Simulation summary

Formula, Symmetry, System, Functional, Remark, Result
InBi, F-43m, -, LDA, doubtful, density of states within about 0.2 eV of the Fermi level 0.083 states/eV per atom
TiRuCoNi, "F-43m, No. 216", -, r²SCAN, -, density of states within about 0.2 eV of the Fermi level 0.405 states/eV per atom; mean Fermi velocity 2.239 10⁵ m/s; spin polarisation near the Fermi level -52.94 %; largest spin moment on one atom 2.040 μB
NiAs-type CuSn, -, -, LAK, -, density of states within about 0.2 eV of the Fermi level 0.313 states/eV per atom; mean Fermi velocity 11.51 10⁵ m/s
B2 CaPd, -, -, SCAN, -, density of states within about 0.2 eV of the Fermi level 0.337 states/eV per atom; shear modulus (Hill average) 17.62 GPa; Young's modulus (Hill average) 48.83 GPa; elastic constant C11 89.01 GPa; elastic constant C12 62.30 GPa; elastic constant C44 21.21 GPa
body-centered cubic niobium, -, under biaxial strain of +0.75% in the (001) plane, WC, -, density of states within about 0.2 eV of the Fermi level 1.486 states/eV per atom; mean Fermi velocity 5.678 10⁵ m/s
PtNiGeSi, "P4mm, No. 99", -, PW91, doubtful, density of states within about 0.2 eV of the Fermi level 0.227 states/eV per atom
GeSi₄C₄Sn, "P3m1, No. 156", -, GFN1-xTB (tight binding), -, density of states within about 0.2 eV of the Fermi level 0.103 states/eV per atom; shear modulus (Hill average) 81.67 GPa; Young's modulus (Hill average) 208.2 GPa; elastic constant C11 275.5 GPa; elastic constant C12 84.52 GPa; elastic constant C13 84.03 GPa
Hf₂CoPt₃Si₄, "C222, No. 21", -, LDA, doubtful: the smearing may have much effect on the result, density of states within about 0.2 eV of the Fermi level 0.654 states/eV per atom; spin polarisation near the Fermi level 2.34 %; largest spin moment on one atom 0.189 μB